{"compound": "BeZnTe2", "space_group": "R3m", "system": "+1.2% (0001) biaxial strain", "method": "PBEsol+D3(BJ)", "volume [Å^3/atom]": 24}
{"compound": "La3Ga2", "space_group": "I4/mmm", "method": "MS0", "volume [Å^3/atom]": 27}
{"compound": "Cr7Ge", "space_group": "Pm-3", "method": "HSE06", "volume [Å^3/atom]": 11}
{"compound": "NbCo", "space_group": "Pmma", "method": "HSE06", "volume [Å^3/atom]": 14}
{"compound": "ScNi4Ag", "space_group": "F-43m", "method": "PET-OMat-S (machine-learned potential)", "volume [Å^3/atom]": 13}
{"compound": "SrPtF", "space_group": "R-3m", "method": "r2SCAN", "volume [Å^3/atom]": 21}
{"compound": "V2Fe", "space_group": "P-3m1", "method": "LDA", "volume [Å^3/atom]": 11}
{"compound": "Mg4RhNi", "space_group": "P4/mmm", "method": "PBEsol", "volume [Å^3/atom]": 17}